Simulation summary

optB88-vdW//rev-vdW-DF2 predicts that the molybdenum (321) surface with adsorbed CH2CHCH2 (surface cell area 1.11 nm²) has an E_f per adsorbate at 6.3 nm⁻² (average, referenced to CH4(g) and H2(g)) of 2.36 eV and an E_f per adsorbate at 7.2 nm⁻² (average, referenced to CH4(g) and H2(g)) of 2.54 eV. RPBE//rev-vdW-DF2 gives P adlayer on the Si-terminated t-MoSi2(112) surface (surface cell area 1.24 nm²) (remark: not checked against measurements; the surface itself rearranges; lies above a mixture of thinner and denser layers in rev-vdW-DF2) an E_f per adsorbate at 9.7 nm⁻² (average, referenced to PH3(g) and H2(g)) of -0.22 eV. RPBE//rev-vdW-DF2 gives an adlayer of Cp on Si-terminated C49-TiSi2(021) (axes a < c < b) (surface cell area 1.9 nm²) (remark: not checked against measurements) an E_f per adsorbate at 0.5 nm⁻² (average, referenced to CH4(g) and H2(g)) of 6.79 eV, an E_f per adsorbate at 1.1 nm⁻² (average, referenced to CH4(g) and H2(g)) of 6.80 eV, an E_f per adsorbate at 1.6 nm⁻² (average, referenced to CH4(g) and H2(g)) of 6.83 eV, an E_f per adsorbate at 2.1 nm⁻² (average, referenced to CH4(g) and H2(g)) of 6.94 eV, an E_f per adsorbate at 2.6 nm⁻² (average, referenced to CH4(g) and H2(g)) of 7.07 eV and an E_f per adsorbate at 3.2 nm⁻² (average, referenced to CH4(g) and H2(g)) of 6.98 eV. optB88-vdW//rev-vdW-DF2 predicts that an adlayer of CH3O on Ru(10-15) (1.35 nm² cell) has an average formation energy ΔE_form per adsorbed species at 0.7 adsorbates/nm², with gaseous CH4, H2O and H2 as references of -0.11 eV, an average formation energy ΔE_form per adsorbed species at 3.0 adsorbates/nm², with gaseous CH4, H2O and H2 as references of -0.11 eV, an average formation energy ΔE_form per adsorbed species at 4.4 adsorbates/nm², with gaseous CH4, H2O and H2 as references of 0.04 eV, an average formation energy ΔE_form per adsorbed species at 5.9 adsorbates/nm², with gaseous CH4, H2O and H2 as references of 0.12 eV, an average formation energy ΔE_form per adsorbed species at 6.6 adsorbates/nm², with gaseous CH4, H2O and H2 as references of 0.19 eV and an average formation energy ΔE_form per adsorbed species at 8.9 adsorbates/nm², with gaseous CH4, H2O and H2 as references of 0.38 eV.